{"compound": "180° domain wall on the (110) plane of Pca2_1 Zr0.75Hf0.25O2", "system": "with the tetragonal pattern kept and the polar layers shifted by half a cell, cations ordered with one Hf in each 12-atom cell", "method": "PBEsol", "remark": "not checked against measurements", "ΔP across the domain wall with O confined to its cation tetrahedron [μC/cm²]": 108.9}